Q: What does hybrid DFT (HSE06) give for the (Vac_In–Hf_In) defect complex in bixbyite In2O3 (charge -1, spin 1/2, on the In site with 6 O at a mean 2.18 Å and the In site with 6 O at a mean 2.19 Å, about C1 symmetry, nucleus: In with 6 O at 2.14 to 2.20 Å, 4.5 Å from the atom with the most spin) (remark: this charge is never the stable one; the isotropic part lacks core polarization)?
A: The A_iso(¹¹⁵In) is -21.6 MHz and the b(¹¹⁵In) (A∥ = a + 2b) is 1.11 MHz.